First-principles data

1. the aqueous reaction HF + SiH(GeH3)2(SiH3) → SiHF(GeH3)2 + SiH4, undissociated molecules at 1 mol/L in pure water, no explicit solvent: r²SCAN-D4/SMD//B3LYP-D4 (remark: checked against only a few measurements; the continuum hydrates HF too weakly) reaction Gibbs energy Δ_rG at 25 °C -89.3 kJ/mol
2. aq. reaction producing GeF(GeH3)2(SiH3) + H2 from HF + GeH(GeH3)2(SiH3), 1 molar in pure water, molecules treated as undissociated, explicit solvent omitted: ωB97M-V/C-PCM//B3LYP-D4 (remark: checked against only a few measurements) reaction Gibbs energy Δ_rG at 25 °C -19.5 kJ/mol
3. aq. reaction forming SiF(OH)3 plus Ge(OH)4 from HF plus Si(OH)3(OGe(OH)3), 1 molar in pure water, molecules treated as undissociated, explicit solvent omitted: LC-ωPBE-D3(BJ)/SMD//B3LYP-D4 (remark: checked against only a few measurements; the continuum hydrates HF too weakly) reaction Gibbs energy Δ_rG at 25 °C -36.3 kJ/mol
4. aq. reaction producing SiF(OH)(GeH3)(SiH3) + H2 from HF + SiH(OH)(GeH3)(SiH3), 1 molar in pure water, molecules treated as undissociated, explicit solvent omitted: ωB97M-V/SMD//B3LYP-D4 (remark: checked against only a few measurements; the continuum hydrates HF too weakly) reaction Gibbs energy Δ_rG at 25 °C -109.3 kJ/mol, electronic reaction energy -105.3 kJ/mol
5. the aqueous reaction Si(OH)2(CH3)(OSiH3) + HF → CH4 + SiF(OH)2(OSiH3), undissociated molecules at 1 mol/L in pure water, no explicit solvent: ωB97M-V/SMD//B3LYP-D4 (remark: checked against only a few measurements; the continuum hydrates HF too weakly) reaction Gibbs energy Δ_rG at 25 °C -132.0 kJ/mol, electronic reaction energy -128.7 kJ/mol
6. reaction between HCl and Zn(OH)(OIn(OH)2(H2O))(H2O)2 in water yielding InCl(OH)2(H2O) and Zn(OH)2(H2O)2, 1 molar in pure water, molecules treated as undissociated, explicit solvent omitted: r²SCAN-D4/SMD//B3LYP-D4 (remark: checked against only a few measurements) reaction Gibbs energy Δ_rG at 25 °C -24.4 kJ/mol
7. aq. reaction producing CH3COOH + GeH(OH)(SiH3)(OSiH3) from CH3C(O)OOH + GeH(OH)(SiH3)2, 1 molar in pure water, molecules treated as undissociated, explicit solvent omitted: DLPNO-CCSD(T)/CBS//B3LYP-D4 plus ωB97M-V/SMD solvation (remark: checked against only a few measurements) reaction Gibbs energy Δ_rG at 25 °C -454.9 kJ/mol
8. aq. reaction forming Ti(OH)3(ONH2) plus Ti(OH)3(NH2) from NH2OH plus Ti(OH)3(NHTi(OH)3), 1 molar in pure water, molecules treated as undissociated, explicit solvent omitted: ωB97M-V/C-PCM//B3LYP-D4 (remark: checked against only a few measurements) reaction Gibbs energy Δ_rG at 25 °C -106.1 kJ/mol
9. aq. reaction producing CH3COOH + Si(OH)(GeH3)2(OSiH3) from CH3C(O)OOH + Si(OH)(GeH3)2(SiH3), 1 molar in pure water, molecules treated as undissociated, explicit solvent omitted: r²SCAN-D4/SMD//B3LYP-D4 (remark: checked against only a few measurements) reaction Gibbs energy Δ_rG at 25 °C -499.3 kJ/mol
10. the aqueous reaction H2O + Si(OH)3(NHSiF3) → SiF3(NH2) + Si(OH)4, undissociated molecules at 1 mol/L in pure water, no explicit solvent: DLPNO-CCSD(T)/CBS//B3LYP-D4 plus ωB97M-V/SMD solvation (remark: checked against only a few measurements) reaction Gibbs energy Δ_rG at 25 °C -44.0 kJ/mol
11. aq. reaction producing GeH4 + GeF(OH)2(GeH3) from HF + Ge(OH)2(GeH3)2, 1 molar in pure water, molecules treated as undissociated, explicit solvent omitted: r²SCAN-D4/SMD//B3LYP-D4 (remark: checked against only a few measurements; the continuum hydrates HF too weakly) reaction Gibbs energy Δ_rG at 25 °C -58.6 kJ/mol
12. aq. reaction producing SiF(OH)3 + GeH4 from HF + Si(OH)3(GeH3), 1 molar in pure water, molecules treated as undissociated, explicit solvent omitted: ωB97M-V/C-PCM//B3LYP-D4 (remark: checked against only a few measurements) reaction Gibbs energy Δ_rG at 25 °C -147.5 kJ/mol
13. aqueous reaction H3PO4 + Nb(O)(OH)2(NHNb(O)(OH)2) → P(O)(OH)2(ONb(O)(OH)2) + Nb(O)(OH)2(NH2), 1 molar in pure water, molecules treated as undissociated, explicit solvent omitted: ωB97M-V/SMD//B3LYP-D4 (remark: checked against only a few measurements) reaction Gibbs energy Δ_rG at 25 °C -66.2 kJ/mol, electronic reaction energy -74.8 kJ/mol
14. aqueous reaction H3PO4 + Sn(OH)2(CH3)(OSn(OH)2(CH3)) → Sn(OH)3(CH3) + Sn(OH)2(CH3)(OP(O)(OH)2), 1 molar in pure water, molecules treated as undissociated, explicit solvent omitted: r²SCAN-D4/SMD//B3LYP-D4 (remark: checked against only a few measurements) reaction Gibbs energy Δ_rG at 25 °C -27.5 kJ/mol
15. the aqueous reaction NH2OH + SiH(OSiH3)3 → Si(ONH2)(OSiH3)3 + H2, undissociated molecules at 1 mol/L in pure water, no explicit solvent: r²SCAN-D4/SMD//B3LYP-D4 (remark: checked against only a few measurements) reaction Gibbs energy Δ_rG at 25 °C -80.2 kJ/mol
16. aq. reaction producing SiCl(OH)(SiH3)2 + SiH3Cl from Cl2 + Si(OH)(SiH3)3, 1 molar in pure water, molecules treated as undissociated, explicit solvent omitted: DLPNO-CCSD(T)/CBS//B3LYP-D4 plus ωB97M-V/SMD solvation (remark: checked against only a few measurements) reaction Gibbs energy Δ_rG at 25 °C -374.9 kJ/mol